DFT results

formula & space group & system & theory & result \\
\hline
ordered MoS0.5Se0.5Te & #187 & P-6m2 order with 14% unlike pairs & DFT-LDA & volume per atom 21 Å³/atom \\
LuMn$_{3}$Ni$_{4}$O$_{12}$ & Im$\bar{3}$ & - & r2SCAN meta-GGA & maximum site-projected spin moment 3.810 μB \\
WMoS$_{2}$Se$_{2}$ & P$\bar{6}$m2 & +3% isotropic strain within the (0001) plane & PBE+D3(BJ) & a-axis length 3.310 Å; lattice parameter c 12.29 Å; density 7.147 g/cc; average nearest-neighbour interatomic distance 2.490 Å; d$_{min}$(W–first shell) 2.541 Å; distance from tungsten to the furthest atom in its first coordination sphere 2.541 Å \\
Cd4ZnS5 & Imm2 & - & PET-MAD-S 1.6 (machine-learned potential) & frequency of the lowest Γ-point optical mode (negative values denote imaginary frequencies) 40.18 cm-1 \\